First-principles data

Sr2PdAuGa4 (space group Amm2, #38) was studied in r2SCAN, where its mean Bader basin volume (Sr) equals 19.8 Å³, its mean Bader basin volume (Pd) equals 23.1 Å³, its mean Bader basin volume (Au) equals 26.5 Å³ and its mean Bader basin volume (Ga) equals 22.0 Å³.
Within r²SCAN+rVV10, Zr2PI2 (space group P-3m1) is found to have a mean Bader basin volume (Zr) of 14.8 Å³, a mean Bader basin volume (P) of 23.8 Å³ and a mean Bader basin volume (I) of 39.9 Å³.
Ba2Cu2CrF12 (space group P-1) was studied in r²SCAN+U, where its mean Bader basin volume (Ba) equals 23.5 Å³, its mean Bader basin volume (Cu) equals 8.6 Å³, its mean Bader basin volume (Cr) equals 6.4 Å³ and its mean Bader basin volume (F) equals 13.0 Å³.
Ca2MgAu3Zn4 (space group P-4m2, #115) was studied in r2SCAN, where its mean Bader basin volume (Ca) equals 14.3 Å³, its mean Bader basin volume (Mg) equals 7.0 Å³, its mean Bader basin volume (Au) equals 29.6 Å³ and its mean Bader basin volume (Zn) equals 18.8 Å³.
Within r2SCAN, Ta3Co5 (space group Cmcm, #63) is found to have a mean Bader basin volume (Ta) of 13.5 Å³ and a mean Bader basin volume (Co) of 13.2 Å³.
Within r2SCAN, Zn2Te3O7(TeO3) (space group Pnma, #62) is found to have a mean Bader basin volume (Zn) of 8.9 Å³, a mean Bader basin volume (Te) of 18.4 Å³ and a mean Bader basin volume (O) of 14.4 Å³.
Ag5Co2F12 (space group C2/m, #12) was studied in r²SCAN+U, where its mean Bader basin volume (Ag) equals 18.2 Å³, its mean Bader basin volume (Co) equals 7.6 Å³ and its mean Bader basin volume (F) equals 13.6 Å³.
Within r²SCAN+rVV10, Tl2ZrI5Cl (space group I4mm, #107) is found to have a mean Bader basin volume (Tl) of 35.7 Å³, a mean Bader basin volume (Zr) of 13.5 Å³, a mean Bader basin volume (I) of 45.2 Å³ and a mean Bader basin volume (Cl) of 33.5 Å³.
Within r²SCAN+rVV10, Sc(SH)S (space group Cmc2_1, #36) is found to have a mean Bader basin volume (Sc) of 10.1 Å³, a mean Bader basin volume (H) of 6.9 Å³ and a mean Bader basin volume (S) of 30.3 Å³.
Within r2SCAN, Y2TiSnO7 (space group Imma, #74) is found to have a mean Bader basin volume (Y) of 12.4 Å³, a mean Bader basin volume (Ti) of 6.8 Å³, a mean Bader basin volume (Sn) of 9.8 Å³ and a mean Bader basin volume (O) of 13.3 Å³.
Within r²SCAN+rVV10, CsRbTiTe3 (space group C2/m, #12) is found to have a mean Bader basin volume (Cs) of 42.1 Å³, a mean Bader basin volume (Rb) of 30.8 Å³, a mean Bader basin volume (Ti) of 12.7 Å³ and a mean Bader basin volume (Te) of 57.4 Å³.
Within r2SCAN, In5Ge (space group Cmmm, #65) is found to have a mean Bader basin volume (In) of 25.7 Å³ and a mean Bader basin volume (Ge) of 24.5 Å³.
Within r2SCAN, Cu3Au2Al2 (space group C2/m, #12) is found to have a mean Bader basin volume (Cu) of 12.5 Å³, a mean Bader basin volume (Au) of 23.4 Å³ and a mean Bader basin volume (Al) of 7.2 Å³.
Within r2SCAN, Ti2NiIr9 (space group P4/mmm) is found to have a mean Bader basin volume (Ti) of 8.2 Å³, a mean Bader basin volume (Ni) of 9.7 Å³ and a mean Bader basin volume (Ir) of 15.8 Å³.
Within r²SCAN+rVV10, Rb2EuI4 (space group Pbam) is found to have a mean Bader basin volume (Rb) of 29.4 Å³, a mean Bader basin volume (Eu) of 22.9 Å³ and a mean Bader basin volume (I) of 56.5 Å³.
Within r2SCAN, Zn3(BO3)(PO4) (space group Cm) is found to have a mean Bader basin volume (Zn) of 9.4 Å³, a mean Bader basin volume (B) of 1.7 Å³, a mean Bader basin volume (P) of 2.8 Å³ and a mean Bader basin volume (O) of 14.0 Å³.
Within r2SCAN, brannerite-type magnesium metavanadate (space group C2/m, #12) is found to have a mean Bader basin volume (Mg) of 5.0 Å³, a mean Bader basin volume (V) of 6.7 Å³ and a mean Bader basin volume (O) of 13.8 Å³.
Within r2SCAN, CaAg5Sn2 (space group Immm, #71) is found to have a mean Bader basin volume (Ca) of 16.1 Å³, a mean Bader basin volume (Ag) of 21.9 Å³ and a mean Bader basin volume (Sn) of 25.9 Å³.
Cs2CaZn2O4 (space group C2/m, #12) was studied in r2SCAN, where its mean Bader basin volume (Cs) equals 30.3 Å³, its mean Bader basin volume (Ca) equals 11.9 Å³, its mean Bader basin volume (Zn) equals 10.9 Å³ and its mean Bader basin volume (O) equals 15.9 Å³.
Ba3Sb2O6 (space group P-1, #2) was studied in r2SCAN, where its mean Bader basin volume (Ba) equals 25.1 Å³, its mean Bader basin volume (Sb) equals 23.4 Å³ and its mean Bader basin volume (O) equals 17.0 Å³.
BaGeTe3 (space group C2/m, #12) was studied in r²SCAN+rVV10, where its mean Bader basin volume (Ba) equals 30.5 Å³, its mean Bader basin volume (Ge) equals 19.9 Å³ and its mean Bader basin volume (Te) equals 43.4 Å³.
Within r2SCAN, Ga2O3 (space group Pbcn) is found to have a mean Bader basin volume (Ga) of 7.2 Å³ and a mean Bader basin volume (O) of 10.9 Å³.
Sc2CuAl (space group P4/mmm, #123) was studied in r2SCAN, where its mean Bader basin volume (Sc) equals 12.1 Å³, its mean Bader basin volume (Cu) equals 22.4 Å³ and its mean Bader basin volume (Al) equals 26.4 Å³.
C13H13ClCuN2O2 (space group P-1, #2) was studied in r²SCAN+rVV10, where its mean Bader basin volume (N) equals 11.7 Å³, its mean Bader basin volume (H) equals 6.0 Å³, its mean Bader basin volume (Cu) equals 11.9 Å³, its mean Bader basin volume (C) equals 9.7 Å³, its mean Bader basin volume (O) equals 15.3 Å³ and its mean Bader basin volume (Cl) equals 33.1 Å³.
Within r2SCAN, PtZnGa (space group P4/nmm) is found to have a mean Bader basin volume (Pt) of 23.9 Å³, a mean Bader basin volume (Zn) of 14.1 Å³ and a mean Bader basin volume (Ga) of 13.8 Å³.
Within r2SCAN, potassium yttrium tetrafluoride (space group P3_1, #144) is found to have a mean Bader basin volume (K) of 19.3 Å³, a mean Bader basin volume (Y) of 12.1 Å³ and a mean Bader basin volume (F) of 16.3 Å³.
Within r²SCAN+rVV10, AuAsSe (space group Pca2_1, #29) is found to have a mean Bader basin volume (Au) of 23.0 Å³, a mean Bader basin volume (As) of 21.9 Å³ and a mean Bader basin volume (Se) of 25.1 Å³.
RbTlGeSeS2 (space group C2/m, #12) was studied in r²SCAN+rVV10, where its mean Bader basin volume (Rb) equals 28.4 Å³, its mean Bader basin volume (Tl) equals 31.7 Å³, its mean Bader basin volume (Ge) equals 13.7 Å³, its mean Bader basin volume (Se) equals 36.7 Å³ and its mean Bader basin volume (S) equals 32.3 Å³.
Within r²SCAN+rVV10, RaAg6Cl8 (space group R-3, #148) is found to have a mean Bader basin volume (Ag) of 20.7 Å³, a mean Bader basin volume (Ra) of 30.5 Å³ and a mean Bader basin volume (Cl) of 27.3 Å³.
La5In2 (space group C2/c) was studied in r2SCAN, where its mean Bader basin volume (La) equals 31.3 Å³ and its mean Bader basin volume (In) equals 39.1 Å³.
Within r2SCAN, YGa5Al (space group P4/mmm, #123) is found to have a mean Bader basin volume (Y) of 15.3 Å³, a mean Bader basin volume (Ga) of 21.3 Å³ and a mean Bader basin volume (Al) of 12.5 Å³.
YMgZn5 (space group Pnma, #62) was studied in r2SCAN, where its mean Bader basin volume (Y) equals 16.8 Å³, its mean Bader basin volume (Mg) equals 6.4 Å³ and its mean Bader basin volume (Zn) equals 19.1 Å³.